Simulation summary

At the the learned potential PET-OMATPES, at its own relaxed structure and not DFT's level, CoMo2V2Si2 (Cmmm, #65) shows a volume after relaxation with a machine learning potential of 12.76 Å3/atom, a MLIP formation energy (MLIP-relaxed structures) of -0.396 eV atom⁻¹ and an energy relative to competing phases from a machine-learning potential at its own optimized geometries of 97 meV per atom.
According to the learned potential PET-MAD, at its own relaxed structure and not DFT's, TiSr2SiO6 (P2_1/m, #11) has a volume after relaxation with a machine learning potential of 13.23 Å3/atom, a MLIP formation energy (MLIP-relaxed structures) of -3.294 eV atom⁻¹ and an energy relative to competing phases from a machine-learning potential at its own optimized geometries of 85 meV per atom.
At the the learned potential PET-MAD, at its own relaxed structure and not DFT's level, AgAuO2 (P2/m) shows a volume after relaxation with a machine learning potential of 15.52 Å3/atom, a MLIP formation energy (MLIP-relaxed structures) of -0.150 eV atom⁻¹ and an energy relative to competing phases from a machine-learning potential at its own optimized geometries of 60 meV per atom.
At the the learned potential PET-MAD, at its own relaxed structure and not DFT's level, GaTi5BaN2 (C2/m, #12) shows a volume after relaxation with a machine learning potential of 17.21 Å3/atom, a MLIP formation energy (MLIP-relaxed structures) of -1.035 eV atom⁻¹ and an energy relative to competing phases from a machine-learning potential at its own optimized geometries of 105 meV per atom.
According to the learned potential PET-OMATPES, at its own relaxed structure and not DFT's, PtNiCuO4 (Imma, #74) has a volume after relaxation with a machine learning potential of 10.72 Å3/atom, a MLIP formation energy (MLIP-relaxed structures) of -0.802 eV atom⁻¹ and an energy relative to competing phases from a machine-learning potential at its own optimized geometries of 18 meV per atom.
At the the learned potential PET-OMATPES, at its own relaxed structure and not DFT's level, Sr4Ni3C5 (C2/m) shows a volume after relaxation with a machine learning potential of 17.70 Å3/atom, a MLIP formation energy (MLIP-relaxed structures) of -0.179 eV atom⁻¹ and an energy relative to competing phases from a machine-learning potential at its own optimized geometries of -29 meV per atom.
At the the learned potential PET-OMATPES, at its own relaxed structure and not DFT's level, Zr2AgSi (P-1) shows a volume after relaxation with a machine learning potential of 19.04 Å3/atom, a MLIP formation energy (MLIP-relaxed structures) of -0.578 eV atom⁻¹ and an energy relative to competing phases from a machine-learning potential at its own optimized geometries of 45 meV per atom.
At the the learned potential PET-MAD, at its own relaxed structure and not DFT's level, Ga2CaGeN4 (P3_121, #152) shows a volume after relaxation with a machine learning potential of 12.23 Å3/atom, a MLIP formation energy (MLIP-relaxed structures) of -0.663 eV atom⁻¹ and an energy relative to competing phases from a machine-learning potential at its own optimized geometries of 63 meV per atom.
According to the learned potential PET-MAD, at its own relaxed structure and not DFT's, TaSc2MgS6 (R32, #155) has a volume after relaxation with a machine learning potential of 20.37 Å3/atom, a MLIP formation energy (MLIP-relaxed structures) of -1.716 eV atom⁻¹ and an energy relative to competing phases from a machine-learning potential at its own optimized geometries of 90 meV per atom.
At the the learned potential PET-MAD, at its own relaxed structure and not DFT's level, ZnSc2O4 (Fd-3m) shows a volume after relaxation with a machine learning potential of 11.84 Å3/atom, a MLIP formation energy (MLIP-relaxed structures) of -3.213 eV atom⁻¹ and an energy relative to competing phases from a machine-learning potential at its own optimized geometries of 31 meV per atom.
At the the learned potential PET-MAD, at its own relaxed structure and not DFT's level, Cd5K (P6/mmm, #191) shows a volume after relaxation with a machine learning potential of 25.59 Å3/atom, a MLIP formation energy (MLIP-relaxed structures) of -0.110 eV atom⁻¹ and an energy relative to competing phases from a machine-learning potential at its own optimized geometries of 12 meV per atom.
According to the learned potential PET-MAD, at its own relaxed structure and not DFT's, GeWO5 (P21/c) has a volume after relaxation with a machine learning potential of 10.50 Å3/atom, a MLIP formation energy (MLIP-relaxed structures) of -2.033 eV atom⁻¹ and an energy relative to competing phases from a machine-learning potential at its own optimized geometries of 67 meV per atom.